Calculated properties

CdSc2O (R3m) (keeping the MgSc2O lattice) was studied in DFT-r2SCAN, where its intrinsic resistivity at 300 K equals 61.0 uOhm cm.

PdAuNiIn (Pmmm) was studied in DFT-r2SCAN, where its intrinsic resistivity at 300 K equals 11.2 uOhm cm.

InZrAg (P6_3/mmc) (keeping the MgZrAg lattice) was studied in DFT-r2SCAN, where its intrinsic resistivity at 300 K equals 35.0 uOhm cm.

Within DFT-PBEsol, TiMo2VSi4 (Pmm2) is found to have an intrinsic resistivity at 300 K of 23.8 uOhm cm.

Y2NiMg (P4/mmm) was studied in DFT-r2SCAN (remark: doubtful), where its intrinsic resistivity at 300 K equals 24.1 uOhm cm.

Within DFT-r2SCAN, HfZr2Cu (P4/mmm) is found to have an intrinsic resistivity at 300 K of 40.2 uOhm cm.

Within DFT-r2SCAN, IrNiGeSi (Pmn2_1) is found to have an intrinsic resistivity at 300 K of 44.2 uOhm cm.

Nb2W2CN3 (P3m1) was studied in DFT-r2SCAN, where its intrinsic resistivity at 300 K equals 19.6 uOhm cm.

Within DFT-r2SCAN, PtCu3 (Pm-3m) is found to have an intrinsic resistivity at 300 K of 3.2 uOhm cm. Measurements on it find a resistivity of 2.7 μΩ cm (ordered L1_2, 298 K, phonon part only, residual resistivity subtracted).

Within DFT-PBEsol, CuAsS (Pmn21) is found to have an intrinsic resistivity at 300 K of 41.3 uOhm cm.

Within DFT-r2SCAN, CaNiSn2Ge (I4mm) is found to have an intrinsic resistivity at 300 K of 25.4 uOhm cm.

Within DFT-r2SCAN, YPt3P (I4mm) is found to have an intrinsic resistivity at 300 K of 23.7 uOhm cm.

Within DFT-PBEsol, BaNiGa2 (R-3m) (keeping the BaIrGa2 lattice) is found to have an intrinsic resistivity at 300 K of 40.2 uOhm cm.

Within DFT-PBEsol, ordered Ti0.75Hf0.25Al2 (P3m1) (remark: doubtful) is found to have an intrinsic resistivity at 300 K of 37.5 uOhm cm.

SrYZn2Ga2 (P-3m1) was studied in DFT-PBEsol, where its intrinsic resistivity at 300 K equals 28.9 uOhm cm.

BaNi3Cu2 (P6/mmm) was studied in DFT-r2SCAN, where its intrinsic resistivity at 300 K equals 23.4 uOhm cm.

Within DFT-r2SCAN, NbRhAl2 (P4/mmm) is found to have an intrinsic resistivity at 300 K of 11.9 uOhm cm.

Within DFT-r2SCAN, BaAl3Si (I4mm) (keeping the BaGa3Si lattice) is found to have an intrinsic resistivity at 300 K of 18.5 uOhm cm.

Within DFT-PBEsol, YTa3Al8 (R3m) (keeping the YZr3Al8 lattice) is found to have an intrinsic resistivity at 300 K of 111.7 uOhm cm.

Within DFT-r2SCAN, Ga2NAs (P3m1) (-1% biaxial strain in the (0001) plane) is found to have an intrinsic resistivity at 300 K of 39.1 uOhm cm.

Within DFT-PBEsol, IrAl7 (Cmmm) is found to have an intrinsic resistivity at 300 K of 15.6 uOhm cm.

IrPtCu2 (P4mm) (keeping the IrNiCu2 lattice) was studied in DFT-r2SCAN, where its intrinsic resistivity at 300 K equals 9.9 uOhm cm.

Within DFT-PBEsol, AlHfZn (I4mm) (keeping the MgHfZn lattice) is found to have an intrinsic resistivity at 300 K of 31.8 uOhm cm.

Within DFT-PBEsol, Y4Al2O (I4/mmm) (keeping the Y4In2O lattice) (remark: doubtful) is found to have an intrinsic resistivity at 300 K of 120.1 uOhm cm.

Within DFT-r2SCAN, TaNi6Cu (P-6m2) is found to have an intrinsic resistivity at 300 K of 26.0 uOhm cm.

Within DFT-r2SCAN, PtAu2 (I4/mmm) is found to have an intrinsic resistivity at 300 K of 3.5 uOhm cm.

Within DFT-r2SCAN, BaCaPtGa (R3m) is found to have an intrinsic resistivity at 300 K of 59.4 uOhm cm.

Within DFT-r2SCAN, YCu2In (Fm-3m) (keeping the HfCu2In lattice) is found to have an intrinsic resistivity at 300 K of 11.4 uOhm cm.

Within DFT-PBEsol, ordered YIn1.5Al1.5 (Pmmm) is found to have an intrinsic resistivity at 300 K of 12.1 uOhm cm.

Within DFT-PBEsol, Hf4BN (Cmmm) is found to have an intrinsic resistivity at 300 K of 38.5 uOhm cm.

Zr4GeC2As (P-6m2) was studied in DFT-r2SCAN, where its intrinsic resistivity at 300 K equals 35.5 uOhm cm.

Within DFT-r2SCAN, Ca2Rh3Zn (R-3m) is found to have an intrinsic resistivity at 300 K of 46.5 uOhm cm.